{"formula": "LaRhPdGe2", "sg": "P4/nmm", "xc": "r2SCAN meta-GGA", "shear modulus μ [GPa]": 53.1, "elastic modulus (E) [GPa]": 140, "ν": 0.32, "density ρ [g/cm3]": 8.63, "bulk modulus of elasticity [GPa]": 129, "universal elastic anisotropy index": 0.24}
{"formula": "tetragonal Nb4Co5As5", "sg": "#82", "xc": "r2SCAN meta-GGA", "shear modulus μ [GPa]": 88.1, "elastic modulus (E) [GPa]": 225, "ν": 0.28, "density ρ [g/cm3]": 7.79, "bulk modulus of elasticity [GPa]": 170, "universal elastic anisotropy index": 0.01}
{"formula": "monoclinic Ba2CrO4", "sg": "#14", "xc": "r²SCAN+U", "shear modulus μ [GPa]": 29.4, "elastic modulus (E) [GPa]": 76.7, "ν": 0.31, "density ρ [g/cm3]": 5.44, "bulk modulus of elasticity [GPa]": 61.9, "universal elastic anisotropy index": 1.2}
{"formula": "monoclinic VNi4Al", "sg": "#12", "xc": "r2SCAN meta-GGA", "shear modulus μ [GPa]": 80.8, "elastic modulus (E) [GPa]": 215, "ν": 0.33, "density ρ [g/cm3]": 7.73, "bulk modulus of elasticity [GPa]": 210, "universal elastic anisotropy index": 2.4}
{"formula": "rhombohedral ZnPdF6", "sg": "#148", "xc": "r2SCAN meta-GGA", "shear modulus μ [GPa]": 29.6, "elastic modulus (E) [GPa]": 71.8, "ν": 0.21, "density ρ [g/cm3]": 4.91, "bulk modulus of elasticity [GPa]": 38.0, "universal elastic anisotropy index": 2.5, "lab value": "density = 4.9 g/cm³ (LiSbF6 type, X-ray)"}
{"formula": "antiperovskite Sc3InN", "sg": "Pm-3m", "xc": "r2SCAN meta-GGA", "shear modulus μ [GPa]": 89.2, "elastic modulus (E) [GPa]": 212, "ν": 0.19, "density ρ [g/cm3]": 4.95, "bulk modulus of elasticity [GPa]": 113, "universal elastic anisotropy index": 0.00}
{"formula": "Rh4Pt5Zn", "sg": "P4/mmm", "xc": "r2SCAN meta-GGA", "shear modulus μ [GPa]": 100, "elastic modulus (E) [GPa]": 265, "ν": 0.32, "density ρ [g/cm3]": 16.7, "bulk modulus of elasticity [GPa]": 249, "universal elastic anisotropy index": 0.24}
{"formula": "monoclinic Sc3Pd2Al4", "sg": "#12", "xc": "r2SCAN meta-GGA", "shear modulus μ [GPa]": 59.8, "elastic modulus (E) [GPa]": 150, "ν": 0.26, "density ρ [g/cm3]": 4.74, "bulk modulus of elasticity [GPa]": 100, "universal elastic anisotropy index": 0.40}